Computed values

- Si(110) surface with all other surface sites capped by H, reaction SiH3Cl(g) → SiH2Cl* + H* (dissociative adsorption) at two top atoms that surface each other across a trough (bare Si and bare Si), 1.25 nm² cell: rev-vdW-DF2//r2SCAN+rVV10 (remark: r2SCAN+rVV10 missed its lab check on barriers) energy barrier measured from the adsorbed state 0.07 eV, saddle-point energy relative to the separated reactants -0.18 eV, E_a,rev 2.23 eV, overall kinetic barrier (largest cumulative energy climb between any state and a later one) 0.07 eV
- α-cristobalite SiO2(101) with 4.9 single silanols per nm², reaction O-H* + MgCp2 → O-Mg(C5H5)* + CpH (first ligand exchange), 1.63 nm² cell: rev-vdW-DF2//r2SCAN+rVV10 (remark: r2SCAN+rVV10 missed its lab check on barriers) energy barrier measured from the adsorbed state 0.30 eV, saddle-point energy relative to the separated reactants -0.43 eV, energy barrier of the reverse surface reaction, from adsorbed products 0.55 eV, energetic span δE, max(E_j − E_i) with state j after state i, desorption included 0.58 eV